{"formula": "gaseous SiCl2(PMe3)", "case": "name: dichloro(trimethylphosphine)silicon", "xc": "ωB97M-V//ωB97X-D3(BJ)", "proportion of Si 3p character in the extra electron's orbital at the fragmented anion geometry [%]": 84, "proportion of Cl 3p character in the extra electron's orbital at the fragmented anion geometry [%]": 13, "rms radius of the added electron's orbital after fragmentation of the anion [Å]": 2.0}